{"formula": "Na2O3Si", "sg": "No. 62", "case": "Na self-interstitial (Na(i))", "xc": "r2SCAN", "binding energy of one added Na atom [eV]": -1.67, "voltage for one added Na atom [V]": -1.67, "volume that one added Na atom takes up [Å³]": 67.8}